Simulation summary

HfTi₃O₈ in Cmmm, No. 65, (100) plane strained biaxially by -1.5% by optB88-vdW → hole mass (harmonic mean over directions) 2.665 m_e
Sn₂SiGeO₈ in Pmmn, No. 59 by DFT (PBEsol) → hole mass (harmonic mean over directions) 1.391 m_e, energy relative to the Imm2 order -3.042 meV/atom